Computed values

* B2 CoFe in Pm-3m, +2.4% uniaxial strain along [001]: MS2 net magnetic moment 2.37 μB per atom [measured: unstrained CoFe (Pm-3m): saturation moment per atom 2.5 μB (0 K)]
* tetragonal BaSrHfPbO6 in P42/mmc, tetragonal: PBEsol shear modulus (Hill average) 81.25 GPa, Young's modulus (Hill average) 205.7 GPa, elastic constant C11 251.9 GPa, elastic constant C12 112.7 GPa, elastic constant C13 74.66 GPa
* Mn3Fe3Ge2 in P-6m2: PBEsol net magnetic moment 1.28 μB per atom
* rhombohedral Hf5Al2C3 in R-3m, rhombohedral, (0001) biaxial strain, ε_∥ = +1.5%, ε_⊥ = 0: PBE density of states within about 0.2 eV of the Fermi level 0.266 states/eV per atom, energy relative to the unstrained cell 7.923 meV/atom, mean in-plane stress, positive in tension 5.514 GPa
* tetragonal IrRhAl2 in P4/mmm, tetragonal, +2% biaxial strain parallel to (001): LDA lowest optical phonon at the zone centre (negative if imaginary) 120.2 cm⁻¹
* tetragonal LiOH in P4/nmm, tetragonal, -2.4% uniaxial deformation along [110], cell otherwise fixed: PBE+D3(BJ) static dielectric constant 8.0
* Mn2NiO3 in P-3m1, -1.6% uniaxial strain along [0001]: PBE calculated band gap 0.00 eV
* HfPdS4 in P2/m: PBEsol (remark: doubtful: it includes the strain energy of another functional's geometry) formation energy -0.85 eV per atom
* monoclinic PdAg3Au2Sn2 in Pm, monoclinic: PBE density of states within about 0.2 eV of the Fermi level 0.300 states/eV per atom
* orthorhombic Sn2PbSi5 in Cmm2, orthorhombic, cell parameters taken from Sn2GeSi5: PBE mean distance to the nearest neighbour 2.441 Å, mean distance from the Pb site to its 4 nearest neighbours 2.660 Å
* cubic PtIn4 in Im-3m, cubic: SevenNet-0 (machine-learned potential) bulk modulus 68 GPa
* Ga2AsSb in Pmm2, -1.2% biaxial strain in the (100) plane: PBE longest distance from As to its first shell of neighbours 2.547 Å, strain normal to the (100) plane 0.653 %